First-principles data

Task: estimate the HSE06 result for a Be_Si center in 3C-silicon carbide (3C polytype, charge -1, spin 1/2, about C3v symmetry, nucleus: Si with 4 C at 1.86 to 1.90 Å, 1.86 Å from the atom with the most spin, mean of 3 alike) (remark: the isotropic part lacks core polarization).
Answer: ²⁹Si principal hyperfine coupling constant (smallest in magnitude) 25.5 MHz, median-magnitude eigenvalue of A(²⁹Si) 26.1 MHz and largest-magnitude principal value of the ²⁹Si hyperfine tensor 28.0 MHz

Task: estimate the HSE06 result for the C_Si-In_Si complex in silicon (charge 0, spin 1/2, about Cs symmetry, nucleus: Si with 4 Si at 2.34 to 2.36 Å, 2.34 Å from the atom with the most spin, mean of 2 alike) (remark: the cell is far too small for this state; the isotropic part lacks core polarization).
Answer: ²⁹Si principal hyperfine coupling constant (smallest in magnitude) 2.59 MHz, median-magnitude eigenvalue of A(²⁹Si) 3.19 MHz and largest-magnitude principal value of the ²⁹Si hyperfine tensor -10.2 MHz